RbAuF6 (space group R-3, No. 148)
functional: r²SCAN
field gradient Vzz (Au): 0.48 ×10²¹ V/m²
field gradient's asymmetry (Au): 0.00

Sr2AuGa3Sn4 (space group P-4m2, No. 115)
functional: r²SCAN
field gradient Vzz (Au): -7.44 ×10²¹ V/m²
field gradient's asymmetry (Au): 0.00

W2Ir2PtB5 (space group Imm2, No. 44)
functional: r²SCAN
field gradient Vzz (Pt): -16.2 ×10²¹ V/m²
field gradient's asymmetry (Pt): 0.65

Sr2Ir2Sn (space group C2/c, No. 15)
functional: r²SCAN
field gradient Vzz (Ir): -10.2 ×10²¹ V/m²
field gradient's asymmetry (Ir): 0.87

Ho5Ga3 (space group P6_3/mcm, No. 193)
functional: r²SCAN
field gradient Vzz (Ga): 6.77 ×10²¹ V/m²
field gradient's asymmetry (Ga): 0.18
quadrupole coupling size (Ga): 28.0 MHz
highest NQR line (Ga): 14.1 MHz

KAuF6 (space group R-3m)
functional: r²SCAN
field gradient Vzz (Au): 0.59 ×10²¹ V/m²
field gradient's asymmetry (Au): 0.00

TaNb2Ir (space group P4_2/mmc, No. 131)
functional: r²SCAN
field gradient Vzz (Ir): -4.04 ×10²¹ V/m²
field gradient's asymmetry (Ir): 0.52
quadrupole coupling size (Ir): 79.7 MHz
highest NQR line (Ir): 41.6 MHz

Ca3Au2As (space group P-3m1, No. 164)
functional: r²SCAN
field gradient Vzz (Au): -1.36 ×10²¹ V/m²
field gradient's asymmetry (Au): 0.00
quadrupole coupling size (Au): 18.0 MHz
highest NQR line (Au): 9.01 MHz

La2PtCu3Sn4 (space group P-4m2, No. 115)
functional: r²SCAN
field gradient Vzz (La): 2.00 ×10²¹ V/m²
field gradient Vzz (Pt): -6.14 ×10²¹ V/m²
field gradient's asymmetry (Pt): 0.00

Fe3Co4Pt (space group P4/mmm)
functional: r²SCAN
field gradient Vzz (Pt): 3.11 ×10²¹ V/m²
field gradient's asymmetry (Pt): 0.00

Ba2AuIn5 (space group Cmcm, No. 63)
functional: r²SCAN
field gradient Vzz (Au): 36.3 ×10²¹ V/m²
field gradient's asymmetry (Au): 0.16
quadrupole coupling size (Au): 480 MHz
highest NQR line (Au): 241 MHz

TiNi2Au (space group Pmmn, No. 59)
functional: r²SCAN
field gradient Vzz (Au): 18.5 ×10²¹ V/m²
field gradient's asymmetry (Au): 0.27
quadrupole coupling size (Au): 244 MHz
highest NQR line (Au): 124 MHz